formula, space group, system, theory, remark, result
ScFe2Pt9, P4/mmm, -, PET-OMat-S (machine-learned potential), not the ground state, bulk modulus 197 GPa
trigonal Ga8P5As3, P3m1, -, HSE06, -, computed widest gap near the Fermi level 1.714 eV; computed gap between filled and empty levels 1.714 eV
chalcopyrite MgSiP2, I-42d, "Sb substituting for Mg, 1 in 16", r²SCAN, -, lattice constant a 5.780 Å; lattice constant c 10.04 Å; mean distance from the doped site to its 4 nearest neighbours 2.715 Å; change in volume per atom 0.555 %
Zn3Sb2, P-1, "(100) surface, 12.7 Å film", PBEsol, -, electron affinity 4.05 eV
monoclinic TiPtS3Se, Cm, -, MACE-MPA-0+D3(BJ) (machine-learned potential), -, volume 19.3 Å³/atom
hexagonal LaCo3CuC, P6/mmm, "B-for-C substitution, 1 in every 6 substituted", r2SCAN+SOC, -, density of states within about 0.4 eV of the Fermi level 0.777 states/eV per atom
SnTiO3, P21/m, "(010) surface, 5.6 Å film", HSE06, -, surface energy 0.61 J/m2
rhombohedral TaNbC2, R3m, "(11-20) surface, 6.2 Å thick film", HSE06, -, computed band gap 0.00 eV
trigonal Ta2TiSiC4, P3m1, "(11-20) surface, 8.2 Å thick film", HSE06, -, density of states within about 0.2 eV of the Fermi level 0.249 states/eV per atom
rhombohedral Pt3Li, R-3m, -, r²SCAN, -, density of states within about 0.4 eV of the Fermi level 0.554 states/eV per atom
monoclinic Sc2Si3Ge3, C2/m, -, PET-OMat-S (machine-learned potential), -, shear modulus (Hill average) 54.09 GPa; Young's modulus (Hill average) 133.1 GPa; highest zone-centre vibration of the computed cell 380.5 cm⁻¹; Poisson's ratio (Hill average) 0.230; longitudinal speed of sound in a polycrystal 5.808 km/s; transverse speed of sound in a polycrystal 3.440 km/s
TaCrN, P31m, "S substituting for N (site 2 of 2), 1 in 9", r2SCAN+rVV10, -, density of states within about 0.4 eV of the Fermi level 0.647 states/eV per atom
monoclinic Sn3Ge5Si4, Cm, "Al-for-Ge substitution (site 5 of 5), 1 in every 15 substituted", vdW-DF2, doubtful: it includes the strain energy of another functional's geometry, substitution energy -0.39 eV
CaFeCoC2, I-4m2, "B substituting for C, 10% B", MS1, -, density of states within about 0.4 eV of the Fermi level 0.382 states/eV per atom
CsKS, P4/nmm, -, PET-MAD-S 1.6+D3(BJ) (machine-learned potential), -, volume 35.0 Å³/atom
rhombohedral BaSr3Pd2Au, R3m, -, r²SCAN, -, density of states within about 0.4 eV of the Fermi level 0.586 states/eV per atom; energy of mixing from Sr4Pd2Au and Ba4Pd2Au in the R-3m structure 10.14 meV/atom
orthorhombic SnSiGe2, Imm2, -, PET-OMAD-S (machine-learned potential), -, volume 24.7 Å³/atom
monoclinic ZrW2MoSe5S3, Pm, -, HSE06+D3(BJ), -, density of states within about 0.4 eV of the Fermi level 0.163 states/eV per atom
tetragonal Sc2Rh5CuB2, P4/mbm, -, MS1, -, density of states within about 0.4 eV of the Fermi level 0.477 states/eV per atom
cubic MnCu2Ga, Fm-3m, -, HSE06, -, density of states within about 0.2 eV of the Fermi level 0.238 states/eV per atom; spin polarisation near the Fermi level -13.16 %; largest spin moment on one atom 4.144 μB
Be2SnGeP4, I-4, "(100) surface, 10.5 Å film", LDA, doubtful: it includes the strain energy of another functional's geometry, surface energy 1.21 J/m2
tetragonal Pt3Ga, I4/mcm, "(101) surface, 6.7 Å thick film", HSE06, doubtful: it includes the strain energy of another functional's geometry, surface energy 1.66 J/m2
monoclinic Ti2CoCu3Al2, Pm, "Hg-for-Al substitution (5-fold site), 1 in every 8 substituted", r2SCAN-L, doubtful: it includes the strain energy of another functional's geometry, substitution energy 1.59 eV
orthorhombic Pb3CdS4, Imm2, "Ag-for-Pb substitution (5-fold site), 1 in every 9 substituted", rev-vdW-DF2, -, computed widest gap near the Fermi level 0.823 eV; computed gap between filled and empty levels 0.000 eV
InGaS2, C2/c, "(001) surface, 11.9 Å film", HSE06, doubtful: it includes the strain energy of another functional's geometry, surface energy 0.41 J/m2
tetragonal TiTaSn4, I4/mcm, "Mo-for-Ti substitution, 1 in every 4 substituted", r²SCAN, -, density of states within about 0.4 eV of the Fermi level 0.578 states/eV per atom
D022 TaAl3, I4/mmm, "Li substituting for Al (site 1 of 2), 1 in 27", OFR2, -, density of states within about 0.4 eV of the Fermi level 0.243 states/eV per atom
cubic ZrRuFeSn, F-43m, "(110) surface, 4.4 Å thick film", PBEsol, -, density of states within about 0.2 eV of the Fermi level 1.049 states/eV per atom; spin polarisation near the Fermi level -67.68 %; largest spin moment on one atom 1.541 μB
monoclinic AgCu2AuSn2, C2/c, "Mg-for-Ag substitution, 1 in every 6 substituted", PBEsol, -, density of states within about 0.4 eV of the Fermi level 0.340 states/eV per atom
Fe2PtNi, R-3m, -, r²SCAN, -, volume 12.8 Å³/atom
Sn2SbSe4, Fdd2, "(100) surface, 10.4 Å film", r²SCAN, -, density of states within about 0.2 eV of the Fermi level 0.242 states/eV per atom
hexagonal Sc3Ru2NiSn3, P-62m, "(10-10) surface, 12.8 Å thick film", HSE06, -, work function 3.95 eV